| Formula | Space group | Case | Method | Result | experiment |
|---|---|---|---|---|---|
| Cr6Pt | R-3 | - | DFT (r2SCAN) | formation enthalpy -0.03 eV atom⁻¹ | - |
| cubic MnRu(210) surface | Pm-3m | - | DFT (r2SCAN) | E_vac − EF 4.06 eV | - |
| tetragonal Mn13O16(PO4)2 | I4122 | - | r2SCAN+U | theoretical bandgap energy 0.50 eV | - |
| trigonal Mn2FeNi9 | P-3m1 | - | DFT (r2SCAN) | ρ 8.69 g/cm³; energy relative to competing phases -2 meV per atom; atomisation energy per atom 4.61 eV atom⁻¹; N(EF) 0.41 per eV per atom | - |
| LaMg2TaO6 | P21 | - | DFT (r2SCAN) | bulk modulus B 151 GPa | - |
| Be4Ga2Ge3SiN10 | P21 | - | r2SCANh | atomic volume 9.4 Å^3/atom | - |
| KTc4O8 | C2/m | double counting: following, bands: r2scan, kelvin: 600 | r2SCAN+DMFT at 600 K | magnetic-ion PDOS normalized to the total DOS at the poorer DMFT gap edge (0 when the gap is absent or determined by a wide band) 0.00 % | - |
| monoclinic FeO (ferrous oxide) | C2/c | - | r2SCAN+U | ρ 5.67 g/cm³ | FeO (wüstite, Fm-3m): density = 5.7 g/cm³ |
| trigonal Cs2Fe2HfO3(PO4)2 | P321 | - | hybrid DFT (HSE06) | theoretical direct gap Eg^dir 4.58 eV; ρ 4.31 g/cm³; energy relative to competing phases 52 meV per atom | - |
| tetragonal Cu3BeTe4(101) surface | I-42m | - | r2SCAN+rVV10 | E_vac − EF 5.09 eV | - |
| NaLi2Ti3H3F18 | P1 | start: HSE06 | G0W0@HSE06 | min. Eg^dir (G0W0, HSE06 start) 9.71 eV; smallest vertical gap relative to the band gap Eg, both from HSE06-based G₀W₀ 0.00 eV | - |
| orthorhombic Mn2ZnSn | Cmcm | - | r2SCAN+rVV10 | bulk modulus B 78 GPa | - |